Computed values

| Compound | Space group | Functional | Result |
|---|---|---|---|
| tetragonal Fe4Rh5Pt | P4/mmm, tetragonal | r2SCAN | unscreened free-electron (Drude) plasma energy 5.04 eV; lowest of the three principal unscreened plasma energies 3.83 eV; first (lowest) plasmon energy 19.90 eV; fraction of incident sunlight absorbed by an opaque specimen 37 %; fraction of daylight transmitted by a 10-nm-thick film 16 %; energy width ΔE of the hyperbolic window 0.00 eV |
| K2HgZn2Se4 | C2/m | r²SCAN+rVV10 | mean atoms-in-molecules (AIM) basin volume for K 21.7 Å³; mean atoms-in-molecules (AIM) basin volume for Hg 22.9 Å³; mean atoms-in-molecules (AIM) basin volume for Zn 14.1 Å³; mean atoms-in-molecules (AIM) basin volume for Se 34.5 Å³ |
| K3Mg2Cl6F | I4/mmm | r²SCAN+rVV10 | K 3p orbital occupancy per atom 6.0; occupied K 3p band center relative to the valence band maximum -11.27 eV; Cl 3p orbital occupancy per atom 5.8; occupied Cl 3p band center relative to the valence band maximum -1.17 eV; F 2p orbital occupancy per atom 5.8; occupied F 2p band center relative to the valence band maximum -2.91 eV |
| Rb2AgFeCl6 | Fm-3m | r²SCAN+U+rVV10 | E_f -1.51 eV/atom |